Calculated properties

gas-phase dissociation WF5(OSiMe3)⁺ → WF4(OSiMe3) + F⁺ by ωB97M-V//ωB97X-D3(BJ) (remark: not checked against measurements) => dissociation energy (T = 0 K) 12.33 eV
the reaction CCHCHCHC* → CCHCCHC* + H* on Ni(111) by rev-vdW-DF2 (remark: not checked against measurements) => energy change of the surface reaction, each species adsorbed on its own 0.67 eV